DFT results

Q: What does B2GP-PLYP-D3(BJ)//ωB97X-D3(BJ) give for gaseous AgCl(C2H4) (name: chloro(ethylene)silver) (remark: not checked against measurements)?
A: The vertical IE is 9.48 eV, the adiabatic ionisation energy is 9.41 eV, the vertical electron affinity EA_v is 0.08 eV, the adiabatic electron affinity is 0.67 eV and the negative-ion vertical detachment energy is 1.50 eV.